Computed values

Within PBE0-D3(BJ)/SMD//B3LYP-D4, the aqueous cleavage of the Si-O bond of Si(OSiH3)2F-OSiH3 (a cluster model of SiO2) by water (helped by H3PO4) (3 further explicit waters, etchant at 1 mol/L, associative path) (remark: this method missed its lab check) is found to have a Gibbs energy ΔG of the 2nd intermediate (addition complex) relative to the infinitely separated reactants at 25 °C of 52.4 kJ mol⁻¹.

Within rev-vdW-DF2, subsurface interstitial N under the Si/Ti-terminated TiSi(210) surface (axes b < c < a, 1.0 N atoms/nm², most stable site 2.15 to 4.3 Å deep) is found to have a lowest of the three vibrational frequencies of N (host atoms fixed) of 256 cm⁻¹, a middle of the three vibrational frequencies of N (host atoms fixed) of 383 cm⁻¹ and a wavenumber ν̃ of the highest of three localised nitrogen vibrations in a static lattice of 646 cm⁻¹.

gaseous SiFBr (name: bromofluorosilylene) was studied in G0W0@ωB97X-D3(BJ)//ωB97X-D3(BJ), where its IE of occupied level 1, numbered from the top with degenerate levels merged equals 10.3 eV, its IE of occupied level 2, numbered from the top with degenerate levels merged equals 11.4 eV, its IE of occupied level 3, numbered from the top with degenerate levels merged equals 11.5 eV, its IE of occupied level 4, numbered from the top with degenerate levels merged equals 14.6 eV, its IE of occupied level 5, numbered from the top with degenerate levels merged equals 16.4 eV and its IE of occupied level 6, numbered from the top with degenerate levels merged equals 18.8 eV.

Within DFT-PBEsol, the band of the scissor of AsH2 bonded to Si (one mode per cell) at the reacting site after the step AsH3(g) → AsH2* + H* (at an adatom and the nearest rest atom (bare Si and bare Si)) on clean Si(111)-2×2 with adatoms (1.5 nm² cell) (remark: the product may have lower forms) is found to have a harm. freq. of 929 cm⁻¹.

Within HSE06 on r2SCAN geometries, an O atom (bonded to 3 Ga; 2.73 Å from the defect) at an O vacancy with one H 2.1 Å away (charge -1; as H on metal; the missing O was bonded to 3 Ga; the metals nearest to the vacant site are Ga at 1.4 Å, Ga at 1.6 Å, Ga at 2.2 Å, Ga at 3.2 Å and Ga at 3.6 Å) in non-crystalline Ga2O3 (remark: such values missed their lab check; a learned potential made the glass; metals trap two of the electrons) is found to have a C_Q(¹⁷O) of 6.08 MHz.

Within B2GP-PLYP-D3(BJ)//ωB97X-D3(BJ), the gas-phase ion-pair formation e⁻ + TiCl4·C5H5N → TiCl4⁻ + C5H5N⁺ + e⁻ (py: pyridine) (remark: not checked against measurements) is found to have a reaction threshold energy from thermochemistry at 0 K of 7.22 eV.

gaseous GaCp3 (name: tris(cyclopentadienyl)gallium) was studied in ωB97M-V//ωB97X-D3(BJ), where its cation energy change on optimisation from the neutral molecule's geometry (cation isomerises) equals -0.59 eV.

Within DD-r2SCAN, the N_O defect in α-Al2O3 (R-3c) (spin-polarized, total moment 1 μB at charge state +4 and 0 μB at charge state +3) (remark: it has rearranged away from the named sites; the same atoms are lower as another defect; an unsure charge correction; such values missed their lab check) is found to have a vertical emission energy for radiative electron capture at charge state +4 of 6.86 eV and a vertical photoionisation energy for hole release from charge state +4 of 3.29 eV.

the reaction Ir(EtCp)(chd)* → Ir(cyclo[C(CH2CH2)CHCHCHCH])(chd)* + H* on Ir(100) (chd: 1,3-cyclohexadiene) was studied in r2SCAN+rVV10//rev-vdW-DF2 (remark: the same calculation in rev-vdW-DF2 missed its lab check; an adsorbed state has a lower form, perhaps behind a barrier), where its forward activation barrier from the adsorbed reactant equals 0.47 eV.

Within RPBE, the Ti monomer at an A step (square microfacet) on Hf(0001) (remark: the same calculation in r2SCAN+rVV10 missed its lab check on metal adatoms; the slab's magnetism may be an artefact) is found to have an E_ads at the step foot (vs. free atom, negative = bound) of -4.406 eV.

Within DD-RSH-CAM, the Pd_i defect in cubic La2O3 (Ia-3) (remark: a further charge may be stable; a lower state may be missing; a charge may not be stable; this method missed its lab check) is found to have a minimum stable charge state of -4 e.

Within transition-state theory on rev-vdW-DF2//r2SCAN+rVV10, the etch step (*O)2SiF2 + HF(g) + HF(g) → (*O)SiF3 + *OH + HF(g) (HF breaking the Si-O back bond, with a second HF as the proton's relay; once the site has reacted with 1 HF) on a-SiO2 with a surface fluorine concentration of 4.1 at./nm² (at the Si atom initially bonded to two F (1.56, 1.57 Å) and two O (1.60, 1.60 Å), 1.60 Å bond cleaved, 1.45 nm² surface cell) (remark: r2SCAN+rVV10 missed its lab check on barriers; a higher saddle may lie on the way; one patch of a glass that a learned potential made; one site of one small amorphous model; the surface is metastable, as it has a lower form) is found to have a log10 of the forward rate constant (s⁻¹) at 25 °C, starting from the adsorbed reactant of 0.0, a log10 of the forward rate constant (s⁻¹) at 250 °C, starting from the adsorbed reactant of 5.0 and a log10 of the forward rate constant (s⁻¹) at 600 °C, starting from the adsorbed reactant of 7.6.

Within LDA on r2SCAN+rVV10 geometries, an unsupported ZnO(110) film (NaCl structure, Fm-3m, 10 cation layers) (2×2 supercell, 5 H2O adsorbed on each surface per 51 Å² cell) (remark: not checked against measurements; some molecules are loosely bound and turn easily; sensitive to the arrangement of H) is found to have an absolute vacuum-level difference between the two surfaces of 0.01 eV.

Within r2SCAN on HSE06 geometries, the Pd_C defect in diamond (C) (charge -2, spin 1, about C3v symmetry, nucleus: C with 4 C at 1.49 to 1.57 Å, 2.56 Å from the atom with the most spin, mean of 6 alike) is found to have an integrated spin magnetization in the atom's Voronoi volume of 0.007 electrons.

Within RPBE//r2SCAN+rVV10, the reaction Co(CO)3(NO) → Co(CO)2(NO)* + CO (neutral ligand's displacement) on hydroxylated (-111) surface of monoclinic HfO2, bearing 2.3 terminal and 2.3 bridging OH groups per square nanometre (lateral cell area of 1.31 nm²) (remark: not checked against measurements) is found to have an E_rxn (separated products vs. separated reactants) of 1.36 eV, a reaction energy from separated reactants to adsorbed products, before desorption of 1.66 eV and a product desorption energy of -0.30 eV.

Within r2SCAN on HSE06 geometries, the Al_Y-Ca_Y associate in cubic Y2O3 (charge 0, spin 1/2, on the Y site with 6 O at a mean 2.28 Å and the Y site with 6 O at a mean 2.28 Å, about C1 symmetry, nucleus: O with 4 Y at 2.23 to 2.35 Å, 2.81 Å from the atom with the most spin) (remark: a lower, rearranged state exists) is found to have a C_Q(¹⁷O) of 1.06 MHz and an integrated spin magnetization in the atom's Voronoi volume of 0.060 electrons.

An O atom (neighbours Ga at 1.88 Å (which has 5 O), Ga at 1.92 Å (5 O), Ga at 1.92 Å (5 O)) in amorphous In-Ga-O with In:Ga = 1:5 (non-defective cell, melt-quench realization 7, spectrum broadened by 1 eV, photon energies calibrated using the experimental ZnO peak) was studied in r2SCAN with half a core hole (remark: such values missed their lab check; a learned potential made the glass), where its O K-edge XANES onset energy at σ = 0.25 Mb equals 533.34 eV, its normalized first moment of the O K-edge XAS spectrum over 528–548 eV equals 539.53 eV, its O K-edge XAS peak position (1st of 3 peaks) equals 535.2 eV, its O K-edge XAS peak position (peak 2 of 3) equals 539.0 eV and its energy of the 3rd of 3 absorption maxima at the oxygen K edge equals 543.8 eV.

Within B3LYP-D4/C-PCM, the first intermediate formed when aqueous H3PO4 cleaves the Si-N bond of the silicon nitride model cluster SiF3-NHSiH3 (3 further explicit waters, etchant at 1 mol/L, associative path; at this point: adduct) is found to have an angle subtended at the central atom by the added group and the leaving group of 91 deg.

Within PBEsol ΔSCF on r2SCAN geometries, the P_Te defect in cubic CdTe (charge -1, atom: Te with 4 Cd at 2.83 to 2.90 Å, 4.6 Å from the defect) (remark: such values missed their lab check, which had only other elements) is found to have a Te 3d core-level binding energy shift from the defect-free crystal of -0.29 eV.

Pca2₁ HfO2 with 6.25% Sn on the cation sites ((111) film, biaxial strain ε = 0%, one quasi-random cation arrangement in a Hf30Sn2O64 cell) was studied in r2SCAN+rVV10, where its mean bond length around Sn equals 2.116 Å.

Within DFT-HSE06, an O vacancy near the interface of SiO2 on the polar faces of 4H-SiC (5.2 Å into the amorphous SiO2 from interface 1, the Si face, (0001), of 4H-SiC against SiO2, total charge +1, reaction: Si-H-Si → Si-Si + H on a nearby anion) (remark: one path at one site in one model; the products have a lower arrangement; not checked against measurements) is found to have an activation energy of the reverse reaction of 1.49 eV and an energy difference between final and initial states, E_f − E_i of 0.95 eV.

An ordered alloy with P on 1 of 8 N sites in TiN (Fm-3m) (neutral Ti8N7P cell of symmetry Fm-3m, in tension along [100], other stresses relaxed) was studied in DFT-r2SCAN, where its length of the most stretched Ti–N bond at 12.5% tensile strain equals 2.257 Å, its length of the most stretched Ti–N bond at 15% tensile strain equals 2.323 Å, its length of the most stretched Ti–N bond at 17.5% tensile strain equals 2.383 Å and its length of the most stretched Ti–N bond at 20% tensile strain equals 2.434 Å.

S-on-Si substitution near the interface of HfO2/SiO2 on Si0.75Ge0.25(001) coherently strained to Si (2.5 Å into the Si0.75Ge0.25 from interface 1, its upper (001) face against SiO2) was studied in DFT-r2SCAN (remark: one site in one model; shallow levels aren't counted; includes a wider rearrangement of the stack), where its stable charge state q at E_F = E_V (Si0.75Ge0.25) equals 1 e and its stable charge q at the Si0.75Ge0.25 conduction-band edge Fermi level position equals 0.00 e.

an Ca atom dissolved interstitially in amorphous SiOCN with 11% H content (q = +2 e, Fermi level in mid-gap, arithmetic mean over the global-minimum sites of the cells) was studied in r2SCAN+rVV10 on r2SCAN geometries (remark: not checked against measurements; the glass is a bond-switching model), where its E_sol (ref. bulk Ca) equals -1.54 eV and its solution energy relative to a free Ca atom equals -3.77 eV.

the dissociation of adsorbed HCOOH to adsorbed COOH and H on Rh(111) with 1.9 preadsorbed acetylacetonate ligands per nm² (1.57 nm² cell, acac: acetylacetonate) was studied in harmonic transition-state theory on RPBE//rev-vdW-DF2 (remark: any barrier to entering the layer is left out), where its log₁₀ of the reaction probability per gas-surface collision at 300 °C, without blocking by the layer equals -10.5.

Within optB88-vdW//rev-vdW-DF2, fluorine-assisted abstraction NH3* + F* → NH2* + HF* on Mo(321) precovered with 10.8 F per nm² (lateral cell area: 1.11 nm²) (remark: the same calculation in rev-vdW-DF2 missed its lab check on clean surfaces' barriers; a lower minimum lies just before the saddle) is found to have an activation energy relative to the separately adsorbed reactants of 0.99 eV.

Within LAK on r2SCAN geometries, a Ga atom (with a share of the trapped electrons; neighbours O at 1.82, 1.86 and 2.05 Å; nearest metal In at 2.57 Å; 2.34 Å from the defect) at interstitial H (charge -1; as a hydroxyl; nearest metals Ga at 2.3 Å, Zn at 2.4 Å, Zn at 2.7 Å, In at 2.8 Å and Ga at 2.8 Å) in amorphous mixed oxide of indium, gallium and zinc in the atomic proportions 1:3:2 (remark: such values missed their lab check; a learned potential made the glass; metals trap two of the electrons, and in HSE06 such forms are almost never as stable as charge +1; includes a lasting rearrangement of the glass) is found to have a ⁷¹Ga quadrupole coupling constant (C_Q) of 34.8 MHz and an EFG asymmetry parameter η of 0.54.

The etch step Cl2(g) → 2 Cl (each on 2 Mo) (Cl2 breaking its Cl-Cl bond) on clean β-Mo2N(001) (A = 1.44 nm² per surface cell) was studied in r2SCAN+rVV10 (remark: not checked against measurements; no saddle was found; r2SCAN+rVV10's magnetism here may be an artefact; the surface is metastable, as it has a lower form), where its reaction barrier with respect to the path's starting point equals 0.00 eV.

Ge-doped m-Hf0.75Zr0.25O2 (P21/c), 3.12 cat% Ge (zero pressure, one Hf23Zr8GeO64 SQS) was studied in DFT-PBEsol (remark: not checked against measurements), where its mean high-frequency relative permittivity equals 5.04.

The Rh_Ge defect in rutile GeO2 (energetically preferred configuration in each charge state) was studied in DD-r2SCAN (remark: the supercell may bias an open shell's anisotropy; not checked against measurements), where its lowest eigenvalue of the elastic dipole tensor in charge state 0 (positive for lattice expansion) equals 4.3 eV, its intermediate principal elastic dipole component, charge 0 (sign convention: positive = expansive) equals 5.1 eV and its maximum eigenvalue of the elastic dipole tensor P_ij for q = 0 (positive = expansive) equals 11.5 eV.

Within optB86b-vdW, an antiparallel bilayer of MoSi2N4 sliding from AbBcBbA BaAcAaB to AbBcBbA CbBaBbC stacking (stacking sequence read from the bottom up, capital letters denote anions) (remark: not checked against measurements) is found to have a peak interlayer shear stress (out of AbBcBbA BaAcAaB stacking) of 1096 MPa.

Within PBE0-D3(BJ)/SMD//B3LYP-D4, aqueous HF2⁻ attack on the Si-H bond of Si(SiH3)2(OH)-H, a cluster model of silicon, in the presence of NH4⁺ (associative reaction path, 1 M etchant as a preformed complex, 3 added explicit waters) (remark: this method missed its lab check) is found to have a relative Gibbs energy of the pre-reactive complex (25 °C, separated reactants as zero) of 20.8 kJ mol⁻¹, a relative Gibbs free energy of TS1 (Si-F bond forming and 2 H transfers, 25 °C, separated reactants set to zero) of 60.9 kJ mol⁻¹, a relative Gibbs energy of the intermediate adduct (25 °C, separated reactants taken as zero) of 40.5 kJ mol⁻¹, a G(TS2) − G(separated reactants) for the Si–H bond-breaking and H-transfer step at 25 °C of 61.4 kJ mol⁻¹ and a Gibbs free energy change from the separated reactants to the product complex at 25 °C of -53.4 kJ mol⁻¹.